r2SCAN run on Sc3B4O (space group R-3m) finished: calculated density = 3.93 g/cc, energy above the lowest-energy combination of other phases = 1 meV per atom, energy of cohesion = 6.47 eV per atom, DOS at the Fermi level = 0.24 per eV per atom
PBEsol run on Ca4Sn3Ge (space group Pmm2) finished: calculated density = 4.36 g/cc, energy above the lowest-energy combination of other phases = 15 meV per atom, DOS at the Fermi level = 0.48 per eV per atom
PBEsol run on V2W2Os (space group I4/mmm) finished: calculated density = 15.46 g/cc, energy above the lowest-energy combination of other phases = 39 meV per atom, DOS at the Fermi level = 0.65 per eV per atom
r2SCAN run on Ti2Cr3Ge (space group P63/mmc) finished: calculated density = 6.46 g/cc, energy above the lowest-energy combination of other phases = 204 meV per atom, energy of cohesion = 4.08 eV per atom, DOS at the Fermi level = 0.95 per eV per atom
r2SCAN run on Ta3C (space group C2/m) finished: calculated density = 15.19 g/cc, energy above the lowest-energy combination of other phases = 120 meV per atom, energy of cohesion = 8.28 eV per atom, DOS at the Fermi level = 0.44 per eV per atom
r2SCAN run on NiCuAl3 (space group P-3m1) finished: calculated density = 4.82 g/cc, energy above the lowest-energy combination of other phases = -12 meV per atom, energy of cohesion = 4.32 eV per atom, DOS at the Fermi level = 0.18 per eV per atom
r2SCAN run on K3Mo4O12 (space group Im-3m) finished: calculated density = 4.91 g/cc, energy above the lowest-energy combination of other phases = 26 meV per atom, energy of cohesion = 5.31 eV per atom, DOS at the Fermi level = 0.19 per eV per atom
r2SCAN run on LiZnBe5BO8 (space group P-42m) finished: calculated density = 3.58 g/cc, energy above the lowest-energy combination of other phases = 63 meV per atom, energy of cohesion = 5.83 eV per atom
r2SCAN run on Th4Cr2Ni2Si6CSe2 (space group I4/mmm) finished: calculated density = 8.02 g/cc, energy above the lowest-energy combination of other phases = 35 meV per atom, energy of cohesion = 5.65 eV per atom, DOS at the Fermi level = 0.20 per eV per atom
r2SCAN run on ZnIn2SnO6 (space group Ibca) finished: calculated density = 6.83 g/cc, energy above the lowest-energy combination of other phases = 29 meV per atom, energy of cohesion = 4.41 eV per atom
r2SCAN run on Ti2SnO (space group P63/mmc) finished: calculated density = 6.54 g/cc, energy above the lowest-energy combination of other phases = 185 meV per atom, energy of cohesion = 5.27 eV per atom, DOS at the Fermi level = 0.58 per eV per atom
r2SCAN+rVV10 run on La5P4Br (space group I4/m) finished: calculated density = 5.39 g/cc, energy above the lowest-energy combination of other phases = 9 meV per atom, energy of cohesion = 5.55 eV per atom, DOS at the Fermi level = 0.33 per eV per atom
PBEsol run on Hf5Si3N (space group P63/mcm) finished: calculated density = 11.50 g/cc, energy above the lowest-energy combination of other phases = -21 meV per atom, DOS at the Fermi level = 0.31 per eV per atom
r2SCAN run on Ta3NiB5 (space group P-62c) finished: calculated density = 12.30 g/cc, energy of cohesion = 7.33 eV per atom, DOS at the Fermi level = 0.125 per eV per atom
r2SCAN+rVV10 run on Sr4Cd4SbAs3F4 (space group P4mm) finished: calculated density = 5.93 g/cc, energy of cohesion = 3.84 eV per atom
r2SCAN run on PaHfN2 (space group P4/mmm) finished: calculated density = 13.47 g/cc, energy above the lowest-energy combination of other phases = 126 meV per atom, energy of cohesion = 7.31 eV per atom, DOS at the Fermi level = 0.43 per eV per atom
r2SCAN run on MgVO2 (space group R-3m) finished: calculated density = 4.67 g/cc, energy above the lowest-energy combination of other phases = 17 meV per atom, energy of cohesion = 5.62 eV per atom
r2SCAN run on Ge2Si2O7 (space group C2/c) finished: calculated density = 3.08 g/cc, energy above the lowest-energy combination of other phases = 74 meV per atom, energy of cohesion = 5.68 eV per atom
r2SCAN+rVV10 run on Ta4CN (space group P-3m1) finished: calculated density = 15.39 g/cc, energy above the lowest-energy combination of other phases = 52 meV per atom, energy of cohesion = 8.49 eV per atom, DOS at the Fermi level = 0.37 per eV per atom
r2SCAN run on Sc2NbMoC3H (space group R3m) finished: calculated density = 5.73 g/cc, energy above the lowest-energy combination of other phases = -9 meV per atom, energy of cohesion = 6.32 eV per atom, DOS at the Fermi level = 0.16 per eV per atom
r2SCAN run on Heusler Ru2TiAl (space group Fm-3m) finished: calculated density = 8.30 g/cc, energy above the lowest-energy combination of other phases = -3 meV per atom, energy of cohesion = 6.05 eV per atom, DOS at the Fermi level = 0.88 per eV per atom
r2SCAN run on YNi2Si2 (space group P4/nmm) finished: calculated density = 5.95 g/cc, energy above the lowest-energy combination of other phases = -55 meV per atom, energy of cohesion = 5.42 eV per atom, DOS at the Fermi level = 0.50 per eV per atom
r2SCAN run on Hf3SiC2 (space group P63/mmc) finished: calculated density = 11.20 g/cc, energy above the lowest-energy combination of other phases = 58 meV per atom, energy of cohesion = 7.45 eV per atom, DOS at the Fermi level = 0.27 per eV per atom
r2SCAN run on Li2TaIr4Al (space group P4/mmm) finished: calculated density = 15.25 g/cc, energy above the lowest-energy combination of other phases = 16 meV per atom, energy of cohesion = 6.08 eV per atom, DOS at the Fermi level = 0.29 per eV per atom
r2SCAN run on ZnGaAlTiN4 (space group Pc) finished: calculated density = 4.83 g/cc, energy above the lowest-energy combination of other phases = 26 meV per atom, energy of cohesion = 5.04 eV per atom
r2SCAN run on Hf2ZrO3 (space group P-62m) finished: calculated density = 10.95 g/cc, energy above the lowest-energy combination of other phases = 66 meV per atom, energy of cohesion = 7.30 eV per atom
r2SCAN run on Ni3Sn-type Ti3In finished: calculated density = 5.97 g/cc, energy above the lowest-energy combination of other phases = 20 meV per atom, energy of cohesion = 4.29 eV per atom, DOS at the Fermi level = 0.68 per eV per atom
r2SCAN run on ThHf6ZrO16 (space group P-42m) finished: calculated density = 7.76 g/cc, energy above the lowest-energy combination of other phases = 90 meV per atom, energy of cohesion = 7.72 eV per atom
r2SCAN run on β-MoB2 finished: calculated density = 7.14 g/cc, energy above the lowest-energy combination of other phases = -51 meV per atom, energy of cohesion = 6.45 eV per atom, DOS at the Fermi level = 0.30 per eV per atom [measured: density = 7.12 g/cm³ (rhomb); MoB2 (phase not stated): cohesive energy = 446.1 kcal/mol (derived from formation enthalpy at 298 K)]
r2SCAN run on Ca4Ag4Bi2O9 (space group P-3), no spin finished: calculated density = 6.73 g/cc, energy of cohesion = 4.30 eV per atom, DOS at the Fermi level = 0.056 per eV per atom
r2SCAN run on Ta3W2SiB2 (space group I4cm) finished: calculated density = 14.97 g/cc, energy above the lowest-energy combination of other phases = 41 meV per atom, energy of cohesion = 7.67 eV per atom, DOS at the Fermi level = 0.34 per eV per atom
PBEsol run on Y3NiRh2Al3 (space group P-62m) finished: calculated density = 6.21 g/cc, energy above the lowest-energy combination of other phases = 15 meV per atom, DOS at the Fermi level = 0.63 per eV per atom